formula & space group & functional & result \\
\hline
Li4Ba2SrAs4 & Immm & DFT-r2SCAN & electron effective mass 0.47 electron masses \\
Ba2HoTaO6 & I4/m & DFT-r2SCAN & hole mass (in the ab plane) 2.9 m_e; hole mass (along c) 2.0 m_e \\
Ta2V3Si4 & P21/c & DFT-r2SCAN & field gradient Vzz (Ta) 4.87 ×10²¹ V/m²; field gradient's asymmetry (Ta) 0.58; quadrupole coupling size (Ta) 373 MHz; highest NQR line (Ta) 77.2 MHz \\
calcium chromium hydride Ca₃Cr₂H₁₂ & P3̄m1 & DFT-r2SCAN & mean Bader charge (Ca) 1.55 e; mean Bader charge (Cr) 1.16 e; mean Bader charge (H) -0.58 e \\
rubidium chromium vanadium oxide RbCrV₂O₇ & P2/c & r2SCAN+U & volume 12.5 Å³ per atom \\
SrMn₃(CO₃)₄ & R32 & r2SCAN+U & quadrupole coupling size (Mn) 8.13 MHz; highest NQR line (Mn) 2.24 MHz \\
K2NHS2O7 & P21/c & DFT-HSE06 & computed least direct gap 7.35 eV; computed band gap with spin-orbit coupling 7.35 eV \\
magnesium vanadium oxide MgV₄O₉ & P4/n & r2SCAN+U shifted to the HSE06 gap & onset of direct absorption at 1 per μm 3.96 eV; computed onset above band gap 0.07 eV; onset of direct absorption at 10 per μm 4.22 eV; direct absorption at 589 nm 0.00 per μm; efficiency of an ideal solar cell 0.5 μm thick by direct absorption 0.0 % \\